DFT results

RhAsCl2 [P3m1, trigonal]
functional: r²SCAN+rVV10 shifted to the HSE06 gap
ordinary-ray index of refraction at a wavelength of 589 nm: 2.95
n (E ∥ c, λ = 589 nm): 2.63

Hf2FeNiBi2 [I-42d, tetragonal]
functional: r²SCAN shifted to the HSE06 gap
ordinary-ray index of refraction at a wavelength of 589 nm: 5.51
n (E ∥ c, λ = 589 nm): 5.15

RhIr(BO3)2 [R-3]
functional: r²SCAN shifted to the HSE06 gap
ordinary-ray index of refraction at a wavelength of 589 nm: 2.61
n (E ∥ c, λ = 589 nm): 2.52

NiGa2MoO6 [C2/c, monoclinic]
functional: r²SCAN+U shifted to the HSE06 gap
refractive index at 589 nm for light polarized at 25° to a: 2.10
real part of the refractive index at 589 nm with the electric field 20° off the b axis: 2.12
n(589 nm) at 25° from c: 2.36

Bi3InSe6 [R3m]
functional: r²SCAN+rVV10 shifted to the HSE06 gap
ordinary-ray index of refraction at a wavelength of 589 nm: 5.46
n (E ∥ c, λ = 589 nm): 4.40

CsMnScS3 [Cmcm, orthorhombic]
functional: r²SCAN+rVV10 shifted to the HSE06 gap
refractive index at 589 nm for light polarized along a: 2.51
nb(589 nm): 2.23
n (E ∥ c, λ = 589 nm): 2.57

RbAsIF3 [P-1]
functional: r²SCAN shifted to the HSE06 gap
n(589 nm) at 4° from c: 1.72
real part of the refractive index at 589 nm with the electric field 40° off the b axis: 1.89
refractive index at 589 nm for light polarized at 25° to a: 1.92

Li2CuNbS4 [Pmn21, orthorhombic]
functional: r²SCAN shifted to the HSE06 gap
refractive index at 589 nm for light polarized along a: 3.19
nb(589 nm): 2.66
n (E ∥ c, λ = 589 nm): 3.17

AgCuZnSiTe4 [I-4]
functional: r²SCAN+rVV10 shifted to the HSE06 gap
ordinary-ray index of refraction at a wavelength of 589 nm: 3.14
n (E ∥ c, λ = 589 nm): 3.75

NaPuSn2Br8 [P-1, triclinic]
functional: r²SCAN+rVV10 shifted to the HSE06 gap
refractive index at 589 nm for light polarized at 38° to a: 2.01
n(589 nm) at 41° from c: 2.04
real part of the refractive index at 589 nm with the electric field 49° off the b axis: 2.05

Ni3OF5 [Pmn21, orthorhombic]
functional: r²SCAN+U shifted to the HSE06 gap
refractive index at 589 nm for light polarized along a: 1.78
nb(589 nm): 1.72
n (E ∥ c, λ = 589 nm): 1.72

Sr10MgRu4O20 [I4/m, tetragonal]
functional: r²SCAN shifted to the HSE06 gap
ordinary-ray index of refraction at a wavelength of 589 nm: 1.85
n (E ∥ c, λ = 589 nm): 2.32

Rb2ZrSeS2 [Cmcm, orthorhombic]
functional: r²SCAN+rVV10 shifted to the HSE06 gap
refractive index at 589 nm for light polarized along a: 2.18
nb(589 nm): 2.30
n (E ∥ c, λ = 589 nm): 2.46

Fe2Mo3O8 [Cmc21, orthorhombic]
functional: r²SCAN+U shifted to the HSE06 gap
refractive index at 589 nm for light polarized along a: 3.12
nb(589 nm): 3.28
n (E ∥ c, λ = 589 nm): 2.64

Ba2Bi2O2Te3 [C2/m, monoclinic]
functional: r²SCAN+rVV10 shifted to the HSE06 gap
n (E ∥ c, λ = 589 nm): 2.75
refractive index along a* (λ = 589 nm): 5.43
nb(589 nm): 7.06

C15H12ClN3O4 [Cc, monoclinic]
functional: r²SCAN+rVV10 shifted to the HSE06 gap
refractive index at 589 nm for light polarized at 31° to a: 1.57
n(589 nm) at 24° from c: 2.12
nb(589 nm): 2.31